Calculated properties

PBEsol+SOC run on cubic Pt2CuAs in Fm-3m finished: DOS near EF (about ±0.2 eV) = 0.674 states/eV per atom, average vF = 4.357 10⁵ m/s
r²SCAN run on rhombohedral MnSiO3 in R-3, +1.6% biaxial strain parallel to (0001), zero out-of-plane strain finished: frequency of the lowest Γ-point optical mode (negative values denote imaginary frequencies) = 164.0 cm^-1
r²SCAN run on monoclinic Ga3AlPN3 in Pm, -1.6% uniaxial strain parallel to [100] finished: a = 5.339 Å, cell length b = 3.330 Å, unit-cell parameter c = 5.828 Å, crystallographic density Dx = 4.955 g cm⁻³, average nearest-neighbor distance ⟨dNN⟩ = 1.984 Å, shortest bond length from P to its first coordination sphere = 2.207 Å
HSE run on tetragonal CaZrPd2 in P4/mmm finished: B0 = 80 GPa